- α-cristobalite SiO2(101) with 4.9 single silanols per nm², O atom (in Cl3H2HfO3Zr; bonded to Hf and Zr) of the adsorbed product of the step Zr-O-H* + HfCl4 → Zr-O-HfCl3* + HCl (earlier: ZrCl4 binds at O-H and loses Cl as HCl, then H2O replaces the grafted group's Cl with OH, releasing HCl (three times)), coverage 0.61 per nm²: HSE06 ΔSCF on r2SCAN+rVV10 geometries (remark: its lab check passed, but had no case like this; the product may have lower forms) O 1s XPS peak position on a binding-energy scale zeroed at the adsorbate-free surface's vacuum level and calibrated with one measured line 536.42 eV, O 1s binding energy shift relative to the substrate peak -1.53 eV